CdCl2-type NiI2 (R-3m): theory against experiment

Formation energy: lab: -90 kJ/mol, or -0.311 eV/atom (formation enthalpy, trigonal, 298 K); -96.65 kJ/mol, or -0.3339 eV/atom (formation enthalpy, 298 K); -22.4 kcal/mol, or -0.324 eV/atom (formation enthalpy, 298 K); -86 kJ/mol, or -0.297 eV/atom (formation enthalpy, hexagonal) | calculated: DFT-LDA -0.083 eV/atom; DFT (PBEsol) -0.113 eV/atom; OFR2 -0.236 eV/atom; r2SCAN meta-GGA -0.347 eV/atom; HSE06, corrected for spin-orbit coupling -0.612 eV/atom; PBE+U -0.203 eV/atom; r2SCAN+D3 -0.33 eV/atom; r2SCAN, corrected for spin-orbit coupling -0.33 eV/atom; rVV10 -0.122 eV/atom; rev-vdW-DF2 -0.123 eV/atom; PBE0 -0.638 eV/atom; vdW-DF-cx -0.111 eV/atom; HSE06 hybrid DFT -0.626 eV/atom; DFT (PBE) -0.13 eV/atom
Density: lab: 5.834 g/cm³ (CdCl2 type, 298 K); 5.83 g/cm³ (hexagonal) | calculated: r2SCAN meta-GGA 5.56 g/cm³; r2SCAN+rVV10 5.92 g/cm³; r2SCAN+U+rVV10 5.79 g/cm³; rev-vdW-DF2 6.172 g/cm³
Lattice constant a: lab: 3.892 Å (CdCl2 type); 3.929 Å; 3.927 Å (CdCl2 type); 3.91 Å (C19) | calculated: HSEsol 3.903 Å; rev-vdW-DF2 3.922 Å; HSE06 hybrid DFT 3.972 Å; r2SCANh 3.965 Å; MS2 3.926 Å; DFT (PBE) 3.965 Å; rVV10 3.992 Å; PBE0 3.97 Å; BEEF-vdW 4.012 Å; DFT-LDA 3.804 Å; HSE06+D3 3.895 Å; vdW-DF3-opt2 3.915 Å; DFT (PBEsol) 3.844 Å; r2SCAN meta-GGA 3.958 Å